Computed values

Task: estimate the SevenNet-0 (machine-learned potential) result for an iron-for-aluminum substitution (next to 8 Al, 2 Nb and 2 Ta) in Al$_9$MoNbTa in #42 (site fraction 1/27).
Answer: substitution energy 0.28 eV

Q: What does r²SCAN give for W substituting for Nb in NbNi5 in F-43m (1 in 4)?
A: The substitution energy is 1.25 eV.

Q: What does r²SCAN give for a nickel-for-iron substitution in Pd$_6$FeW in #123 (site fraction 1/4)?
A: The substitution energy is 0.05 eV.

Task: estimate the r²SCAN result for La substituting for Ba in Ba2EuSbO6 in Fm-3m (1 in 8).
Answer: substitution energy -1.61 eV

Task: estimate the HSE result for a tellurium-for-sulfur substitution (6-fold site) in Nb$_3$S$_4$ in #176 (site fraction 1/16).
Answer: substitution energy 2.44 eV

Q: What does optPBE-vdW give for an iodine-for-tellurium substitution (next to 3 Ca and 3 Sr) in Ca$_2$SrTe$_3$ in #164 (site fraction 1/12) (remark: doubtful: it includes the strain energy of another functional's geometry)?
A: The substitution energy is 0.65 eV.

Q: What does LDA give for a bismuth-for-titanium substitution (site 2 of 2) in Ti$_3$La$_4$O$_{12}$ in #148 (site fraction 1/6) (remark: doubtful: it includes the strain energy of another functional's geometry)?
A: The substitution energy is 8.32 eV.

Task: estimate the optPBE-vdW result for a phosphorus-for-nitrogen substitution in TaN in #109 (site fraction 1/18) (remark: doubtful: it includes the strain energy of another functional's geometry).
Answer: substitution energy 2.91 eV

Task: estimate the r²SCAN result for a molybdenum-for-vanadium substitution (site 2 of 2) in IrV$_2$WO$_8$ in #44 (site fraction 1/6).
Answer: substitution energy 2.14 eV

Q: What does MACE-MPA-0 (machine-learned potential) give for a gallium-for-silicon substitution in Co$_2$Pt$_2$SiGe in #99 (site fraction 1/4)?
A: The substitution energy is 0.83 eV.

Q: What does BEEF-vdW give for Ca substituting for Y in Y2IrNi in Fm-3m (1 in 16) (remark: doubtful: it includes the strain energy of another functional's geometry)?
A: The substitution energy is 0.83 eV.

Task: estimate the r²SCAN result for a scandium-for-iron substitution in FeB in #63 (site fraction 1/12).
Answer: substitution energy 0.59 eV